Computed values

| Formula | Symmetry | Functional | Result | measured |
|---|---|---|---|---|
| orthorhombic Ca3La(BO3)3 | Amm2 | r2SCAN | density ρ 3.55 g/cm³; cohesion energy 6.56 eV/atom | - |
| Na2BeI4 | Pnma | r2SCAN+rVV10 | density ρ 3.86 g/cm³; energy above the lowest-energy combination of other phases 15 meV per atom; cohesion energy 2.81 eV/atom | - |
| cubic perovskite sodium magnesium fluoride | - | r2SCAN+rVV10 | density ρ 2.98 g/cm³; energy above the lowest-energy combination of other phases 55 meV per atom; cohesion energy 4.62 eV/atom | NaMgF3 (neighborite, Pnma): density 3.03 g/cm³ |
| Ti5Si3N | P63/mcm | r2SCAN | density ρ 4.59 g/cm³; energy above the lowest-energy combination of other phases -23 meV per atom; cohesion energy 5.79 eV/atom; DOS(EF) 0.43 per eV per atom | - |
| Ti3Nb3HgIn | P4mm | r2SCAN | density ρ 8.37 g/cm³; energy above the lowest-energy combination of other phases 8 meV per atom; DOS(EF) 0.81 per eV per atom | - |
| tetragonal CsGaO2 | I-42d | r2SCAN+rVV10 | density ρ 5.57 g/cm³; energy above the lowest-energy combination of other phases -119 meV per atom; cohesion energy 4.43 eV/atom | - |
| cubic Pd3AgH | Pm-3m | r2SCAN | density ρ 11.04 g/cm³; energy above the lowest-energy combination of other phases -18 meV per atom; cohesion energy 3.59 eV/atom; DOS(EF) 0.69 per eV per atom | - |
| CaB6 | Pm-3m | r2SCAN | density ρ 2.46 g/cm³; energy above the lowest-energy combination of other phases -143 meV per atom; cohesion energy 6.06 eV/atom; DOS(EF) 0.02 per eV per atom | density 2.45 g/cm³ |